Calculated properties

We ran r²SCAN+rVV10 on Rb3TaS2Se2 [Fmm2] (remark: doubtful: it includes the strain energy of another functional's geometry) and found that its enthalpy of formation is -1.42 eV/atom.
When Ir$_2$Cu$_3$Al$_3$ [#156] is calculated with SevenNet-0 (machine-learned potential), the enthalpy of formation is -0.38 eV/atom.
We ran PBEsol on lanthanum orthovanadate [#88] and found that its enthalpy of formation is -3.06 eV/atom.
We ran MS1 on iron pernitride [#58] (remark: doubtful: it includes the strain energy of another functional's geometry) and found that its enthalpy of formation is 0.18 eV/atom.
When V$_2$Ti$_2$O$_7$ [#12] is calculated with r²SCAN+D3(BJ)-ATM (remark: doubtful: it includes the strain energy of another functional's geometry), the enthalpy of formation is -2.93 eV/atom.
We ran LDA on Nb$_5$Ir$_4$Pd [#123] (remark: doubtful: it includes the strain energy of another functional's geometry) and found that its enthalpy of formation is -0.50 eV/atom.
We ran r2SCAN on Ni2SeS3 [P-3m1] (remark: doubtful: it includes the strain energy of another functional's geometry) and found that its enthalpy of formation is -0.34 eV/atom.
We ran PBEsol on BaCaZn [C2/m] and found that its enthalpy of formation is -0.09 eV/atom.
When Ti$_2$MoGa$_2$ [#127] is calculated with SevenNet-0 (machine-learned potential), the enthalpy of formation is -0.45 eV/atom.
We ran r²SCAN+D3(BJ) on Sn3Ge2Se10 [C2/m] and found that its enthalpy of formation is -0.32 eV/atom.
When barium aluminum oxide [#11] is calculated with PBEsol, the enthalpy of formation is -3.05 eV/atom. In experiments on BaAl2O4 (P63), the formation enthalpy is -2326 kJ/mol.
We ran optPBE-vdW on LaCrCl$_5$F [#107] and found that its enthalpy of formation is -2.10 eV/atom.
We ran PBEsol on La$_2$PdGa$_{10}$ [#139] and found that its enthalpy of formation is -0.56 eV/atom.
When RhPt$_2$Zn [#139] is calculated with r2SCAN, the enthalpy of formation is -0.30 eV/atom.
We ran PET-OMAD-S+D3(BJ) (machine-learned potential) on Ca$_2$ZnNAs [#11] and found that its enthalpy of formation is -1.00 eV/atom.
We ran optB88-vdW on Rb2CaCl2I2 [I4/mmm] (remark: doubtful: it includes the strain energy of another functional's geometry) and found that its enthalpy of formation is -2.35 eV/atom.
When LaZrPd$_2$Sb$_2$ [#164] is calculated with PBEsol, the enthalpy of formation is -0.96 eV/atom.
When BaYCuSe$_3$ [#11] is calculated with PET-OMAD-S (machine-learned potential), the enthalpy of formation is -1.58 eV/atom.
When CdHg$_3$BeSTe$_4$ [#6] is calculated with PBEsol, the enthalpy of formation is -0.18 eV/atom.
We ran HSE06 on MgCu2GeTe4 [I-42m] and found that its enthalpy of formation is -0.41 eV/atom.
When CoPd3Ni3 [R3m] is calculated with r2SCAN, the enthalpy of formation is 0.06 eV/atom.
When MoPt2S5Te [Cm] is calculated with rev-vdW-DF2, the enthalpy of formation is -0.40 eV/atom.
We ran N12 on strontium hexafluorogermanate [#225] (remark: doubtful: it includes the strain energy of another functional's geometry) and found that its enthalpy of formation is -3.18 eV/atom.
When Cs$_2$AgAuCl$_2$F$_4$ [#69] is calculated with HSE06, the enthalpy of formation is -1.59 eV/atom.